Simulation summary

When Ag2RbFrTe2 (No. 164) is calculated with PET-MAD-S 1.6 (machine-learned potential), the bulk modulus is 23 GPa.

We ran DFT-HSE06 on MoNbSi (No. 46) and found that its density of states within about 0.2 eV of the Fermi energy is 0.576 states/eV per atom.